Calculated properties

Calculations on Ti<sub>4</sub>AuS<sub>8</sub> [F-43m] with r2SCAN yield a plasma energy ħω_p of 1.81 eV, a v<sub>F</sub>,rms of 2.20 ×10⁵ m/s and a bulk resistivity × electron mean free path of 34.8 ×10⁻¹⁶ Ω m².
With r2SCAN, we obtain for NbCo5Al4 [P4/mmm] a plasma energy ħω_p of 3.72 eV, a v<sub>F</sub>,rms of 4.36 ×10⁵ m/s, a bulk resistivity × electron mean free path of 17.4 ×10⁻¹⁶ Ω m², a lowest Drude plasma frequency of 2.71 eV, an ω<sub>p</sub>,max of 4.14 eV and a ρλ along the most favorable axis of 14.1 ×10⁻¹⁶ Ω m².
With r2SCAN, we obtain for Sn<sub>2</sub>CuV [P4/nmm] a plasma energy ħω_p of 2.86 eV, a v<sub>F</sub>,rms of 3.49 ×10⁵ m/s, a bulk resistivity × electron mean free path of 22.7 ×10⁻¹⁶ Ω m², a lowest Drude plasma frequency of 1.90 eV, an ω<sub>p</sub>,max of 3.23 eV and a ρλ along the most favorable axis of 18.0 ×10⁻¹⁶ Ω m².
Calculations on thiospinel Rh<sub>2</sub>NiS<sub>4</sub> with r2SCAN yield a plasma energy ħω_p of 2.12 eV, a v<sub>F</sub>,rms of 2.41 ×10⁵ m/s and a bulk resistivity × electron mean free path of 29.3 ×10⁻¹⁶ Ω m².